DFT results

When the reaction nPrCOOH → C4H7O2* + H* (by O-H scission, opening one of the surface's Si-O bonds; nPrCOOH = butanoic acid) on OH-terminated amorphous SiO₂ (4.1 OH nm⁻²) (1.45 nm² cell, gas at 10 Pa) is calculated with transition-state theory on rev-vdW-DF2//r2SCAN+rVV10 (remark: this method missed its lab check on sticking probabilities; one patch of a glass that a learned potential made; the product can fall back, so it assumes a further step that takes 1 s; the slab has a lower form; with estimated vibrations), the log10 of the net rate per site in s⁻¹, ignoring competing reactions (150 °C) is -8.6, the log10 of the net rate per site in s⁻¹, ignoring competing reactions (250 °C) is -9.7, the log10 of the net rate per site in s⁻¹, ignoring competing reactions (350 °C) is -10.5 and the log10 of the net rate per site in s⁻¹, ignoring competing reactions (450 °C) is -11.1. When the reaction [C5H9O2]* + MoO2Cl2 → Cl* + [C5H9O2]MoO2Cl at a full inhibitor layer of pivalic acid (bound by tBuCOOH + NH2* → C5H9O2* + NH3; 3.4 per nm²), less one molecule per cell, on amorphous Si3N4 with 4.3 NH2 and 4.3 NH per nm² (1.16 nm² cell, gas at 10 Pa) is calculated with transition-state theory on rev-vdW-DF2//r2SCAN+rVV10 (remark: not checked against measurements; from a constrained structure, not a true saddle; its edge-sharing tetrahedra may be unusually reactive; one patch of a glass that a learned potential made; the slab has a lower form; with estimated vibrations), the log10 of the net rate per site in s⁻¹, ignoring competing reactions (250 °C) is -6.8, the log10 of the net rate per site in s⁻¹, ignoring competing reactions (400 °C) is -5.7 and the log10 of the net rate per site in s⁻¹, ignoring competing reactions (550 °C) is -5.0. When the reaction Hf(OtBu)4 → C16H35HfO4* + H* (by C-H scission; Hf(OtBu)4 = tetrakis(tert-butoxo)hafnium) at a full inhibitor layer of butanal (bound by butanal → C4H7O* + ½ H2; 4.0 per nm²), less one molecule per cell, on bare W(110) (1.48 nm² cell, gas at 10 Pa) is calculated with transition-state theory on rev-vdW-DF2//r2SCAN+rVV10 (remark: not checked against measurements; assumes that the H is carried off; with estimated vibrations), the log10 of the net rate per site in s⁻¹, ignoring competing reactions (150 °C) is -6.4, the log10 of the net rate per site in s⁻¹, ignoring competing reactions (250 °C) is -6.6 and the log10 of the net rate per site in s⁻¹, ignoring competing reactions (350 °C) is -6.7. When the reaction [C6H15O3Si]* + Hf(NEtMe)4 → NEtMe* + [C6H15O3Si]Hf(NEtMe)3* (Hf(NEtMe)4 = tetrakis(ethylmethylamido)hafnium) at a full inhibitor layer of trimethoxy(propyl)silane (bound by Si(nPr)(OMe)3 → SiC6H15O3* + ½ H2; 1.9 per nm²) on clean (0001) surface of ruthenium (1.57 nm² cell, gas at 10 Pa) is calculated with transition-state theory on rev-vdW-DF2//r2SCAN+rVV10 (remark: not checked against measurements; with estimated vibrations), the log10 of the net rate per site in s⁻¹, ignoring competing reactions (150 °C) is -31.7, the log10 of the net rate per site in s⁻¹, ignoring competing reactions (250 °C) is -27.0 and the log10 of the net rate per site in s⁻¹, ignoring competing reactions (350 °C) is -23.8.